Simulation summary

With RPBE//rev-vdW-DF2, we obtain for Co(EtCp)2 adsorbed on Si-terminated CoSi2(111) (remark: the same calculation in rev-vdW-DF2 missed its lab check) an energy of adsorption (negative = exothermic) of -0.57 eV and a formation energy (reference species: Co(s), CH4(g), H2(g)) of 15.99 eV.

With PBE0-D3(BJ)//ωB97X-D3(BJ), we obtain for the gas-phase dissociative ionization e⁻ + ScS → Sc + S⁺ + 2 e⁻ (remark: not checked against measurements) a 0 K thermochemical threshold energy of 15.39 eV.

With rev-vdW-DF2, we obtain for the dissociation of adsorbed HF into adsorbed F and H on Al-terminated Al3Ta(110) a stretched F-H bond length in the TS geometry (bond breaking) of 1.12 Å, a transition-state imaginary-mode wavenumber with immobile slab atoms, sign dropped of 620 cm-1, a Q_ads^TS (Bader, net) of -0.51 e and a ZPE correction to the forward barrier of -0.11 eV.

With PBEsol (partly with r²SCAN force constants) + T-matrix, we obtain for substitutional As on the N site (As_N) in 2H-aluminum nitride (charge +1, 1 unpaired electron) (remark: not checked against measurements; the defect's scattering is probably a little low; a weak resonance can come from the cell's size; leaves out scattering by the defect's spin or reorientation; from a small supercell, whose images affect the defect strongly; sensitive to a small gap between the defect's levels) a resonance frequency for phonon scattering of 3.2 THz.

Calculations on an ordered monolayer of the alcohol C18H38O (R-OH → RO* + ½ H2, R = octadecyl) on bare W(110) with rev-vdW-DF2 (remark: this kind of calculation missed its lab check) yield a grafting density giving the lowest per-molecule energy (of 3.54, 4.04 and 4.72) of 3.54 molecules/nm².

With r²SCAN+rVV10, we obtain for polar HfO2 (Pca2_1, No. 29) with 12.5% overall cation-site Y occupancy built up by successively filling adjacent cation layers parallel to the bc plane and 3.12% of the O positions left empty to compensate (stress-free, Hf28Y4O62 cell, single domain, axis 1 the long one and 3 along the polarization as counted from fluorite) (remark: not checked against measurements) an elastic stiffness constant C11 of 376 GPa, an elastic stiffness constant C22 of 395 GPa, an elastic stiffness constant C33 of 388 GPa, an elastic stiffness constant C23 of 132 GPa, an elastic stiffness constant C13 of 122 GPa and an elastic stiffness constant C12 of 153 GPa.

With r²SCAN with HSE06 band edges, we obtain for interstitial Co in GeSi3 in P-4m2 (an ordered alloy, in the growth that favours it most, with chemical potentials relative to the elements of -1.23 eV for Co) (remark: a lower state may be missing; the defect may not keep this charge in a larger cell; not checked against measurements) a defect formation energy of the -2 charge state for E_F at the valence band edge of 5.53 eV.

With r²SCAN on r²SCAN+rVV10 geometries, we obtain for a surface Hf atom (bonded to 6 O, and to N of the adsorbate; 1.7 Å below the adsorbate-free surface's top heavy atom; one of 2 alike) beside intact adsorbed Zr(NMe2)4 on hydroxylated monoclinic HfO2 (-111) facet with 2.3 terminal OH and 2.3 μ-OH groups per nm² (coverage 0.76 per nm²) (remark: at best metastable, as a reacted form is lower) a Bader effective charge of hafnium in the ground state of 2.65 e, a Q_Bader of Hf (final state, incl. core-hole charge) of 2.77 e and a max–min spread in initial-state Hf 4f7/2 chemical shifts among like atoms of 0.21 eV.

Calculations on the reaction TaI3(g) → TaI2(g) + I(g) with CCSD(T)//ωB97X-D3(BJ) (remark: not checked against measurements; a ground state's spin is unsure) yield a ΔE_diss(0 K) of 3.28 eV.

With rev-vdW-DF2, we obtain for Co2Al9 intermetallic in P21/c a highest phonon wavenumber, LO-TO splitting not included of 432 cm-1, a zero-point energy of 0.045 eV atom⁻¹ and a S_vib at 298 K per mole of formula units of 270.3 J/(mol K).

With r²SCAN, we obtain for Ga_Pt at the (111) intrinsic stacking fault in platinum in Fm-3m (remark: not checked against measurements) a segregation energy at the site closest to the fault plane (negative = bound) of -0.001 eV and a segregation energy at the lowest-energy site near the fault (negative = bound) of -0.033 eV.

With RPBE, we obtain for O2/(2×2)-O/Ru(0001) with a quarter monolayer of hcp-site O (coverage 0.99 per nm², intact) (remark: at best metastable, as a reacted form is lower in r2SCAN+rVV10) a shortest adsorbate–surface O–Ru distance of 1.99 Å.